DFT results

| Formula | Symmetry | Case | Method | Remark | Result | experiment |
|---|---|---|---|---|---|---|
| unsupported 6-cation-layer (010) slab cleaved from ferroelectric o-HfO2 (Pca21) | - | c as the polar axis, biaxial strain of -3%, no adsorbates | one-shot HSE06 on r²SCAN+rVV10 orbitals and geometries | not checked against measurements; it may have no barrier to the lower form; only metastable | surface energy per unit area (mean of both faces, relative to the equally strained crystal) 1.90 J m-2; excess energy over the strain-free bulk monoclinic polymorph (P21/c) 651.0 meV per cation | - |
| unsupported 8-cation-layer Hf0.5Zr0.5O2 (112) slab cleaved from the tetragonal P42/nmc phase | - | orientation referred to a 3.6 Å × 3.6 Å × 5.2 Å cell, cation planes alternately Hf and Zr, 1 surface O per 37 Å² on each face replaced with 2 Cl apiece | r²SCAN+rVV10 | not checked against measurements; it may have no barrier to the lower form; only metastable | surface energy per unit area (mean of both faces, relative to the crystal and free HCl and H2O at 0 K) 0.70 J m-2; excess energy over the bulk monoclinic (P21/c) polymorph and free HCl and H2O molecules at 0 K 294.9 meV per cation; relative energy (vs. this slab's lowest-energy structure found) 44 meV per cation; absolute difference in E_vac between the top and bottom surfaces 0.11 eV | - |
| free-standing ZrO2 slab (parent phase: antipolar orthorhombic Pbca, orientation: (010), cation layers: 6) | - | indexing cell 10.1 Å × 5.3 Å × 5.1 Å, HF uptake of 2 per 51 Å² per side | one-shot HSE06 on r²SCAN+rVV10 orbitals and geometries | not checked against measurements | surface energy per unit area (mean of both faces, relative to the crystal and free HF at 0 K) 0.08 J m-2; E − E_ref (ref.: bulk monoclinic P21/c with isolated HF at 0 K) 74.7 meV per cation; ΔE_bulk of the parent phase relative to the m-phase (P21/c) 54.5 meV per cation | - |
| a free-standing (100) film of 6 cation layers cut from cubic (fluorite, Fm-3m) CeO2 | - | with 1 HCl taken up on each face per 29 Å² cell | one-shot HSE06 on r²SCAN+rVV10 orbitals and geometries | not checked against measurements | surface energy per unit area (mean of both faces, relative to the crystal and free HCl at 0 K) 0.50 J m-2; energy relative to bulk cubic fluorite (Fm-3m) and free HCl at 0 K 154.5 meV per cation; [E(slab + n HCl) − E(bare slab) − n E(HCl)]/n -1.849 eV | - |
| a free-standing (100) film of 6 cation layers cut from body-centred tetragonal (P42/mnm) AlN | - | indexed on a 5.3 × 5.3 × 3.1 Å cell, 2×1 cell, with 3 H2O taken up on each face per 33 Å² cell | one-shot HSE06 on r²SCAN+rVV10 orbitals and geometries | the same calculation in r2SCAN+rVV10 missed its lab check | surface energy per unit area (mean of both faces, relative to the crystal and free H2O at 0 K) -1.62 J m-2; [E(slab + n H2O) − E(bare slab) − n E(H2O)]/n -2.233 eV | - |
| platinum (401) surface | Fm-3m | stepped surface with (100) terraces, unreconstructed | RPBE on rescaled PBEsol geometries | not checked against measurements | surface energy per unit area 1.63 J m-2 | Pt (Fm-3m): mean surface energy = 2.28 J/m² (polycrystal) |
| a free-standing (001) film of 10 cation layers cut from rutile (P42/mnm) GeO2 | - | 2×2 cell, with 4 HF taken up on each face per 78 Å² cell | PBEsol on r²SCAN+rVV10 geometries | not checked against measurements | surface energy per unit area (mean of both faces, relative to the crystal and free HF at 0 K) 0.38 J m-2; E − E(bulk P42/mnm rutile + free HF) at 0 K 91.2 meV per cation; [E(slab + n HF) − E(bare slab) − n E(HF)]/n -2.153 eV | - |
| a free-standing (111) film of 4 cation layers cut from brookite (Pbca) TiO2 | - | indexed on a 9.2 × 5.4 × 5.1 Å cell, with 4 HF taken up on each face per 74 Å² cell | r²SCAN on r²SCAN+rVV10 geometries | not checked against measurements | surface energy per unit area (mean of both faces, relative to the crystal and free HF at 0 K) -0.38 J m-2; [E(slab + n HF) − E(bare slab) − n E(HF)]/n -1.588 eV | - |